Mo3MnGa2C2 in P3m1, (11-20) surface, 6.0 Å film
functional: DFT (r2SCAN)
computed band gap: 0.00 eV

Sc3C in R-3m, neutral Sc vacancy (3-fold site), 36-atom cell, Sc-rich
functional: DFT (r2SCAN)
formation energy: 3.94 eV

NaAuO2 in Cmcm, neutral Au vacancy, 48-atom cell
functional: DFT (r2SCAN)
total spin moment per cell: 3 μ_B
largest on-site spin moment: 0.420 μ_B

Cs$_{2}$GeF$_{2}$Cl$_{4}$ in I4/mmm, Ga on the Ge site (Ga$_\text{Ge}$), sublattice concentration 1/4
functional: TASK
remark: doubtful
total spin moment per cell: 0.274 μ_B
largest on-site spin moment: 0.048 μ_B

Mg12PdIn3 in P4/mmm
functional: hybrid DFT (HSE06)
remark: doubtful: it includes the strain energy of another functional's geometry
formation enthalpy: -0.17 eV per atom

ordered PtS$_{0.5}$Se$_{1.5}$ in Cm, 2D sheet, 1 layer thick
functional: rVV10
energy of cleavage: 0.50 J m-2

iridium molybdenum oxide IrMoO$_{5}$ in Amm2, vanadium on the Mo site, sublattice concentration 1/4
functional: PBEsol+DMFT
long-time d-shell moment in the paramagnet (maximum over sites): 0.104 μ_B
maximum instantaneous local moment of a d shell: 1.571 μ_B

scandium osmium germanide ScOsGe in P$\bar{6}$2m, (10$\bar{1}$0) facet, 12.0 Å slab
functional: mBEEF
remark: doubtful: the k-mesh, or the interpolation on it, may be too coarse
workfunction: 4.20 eV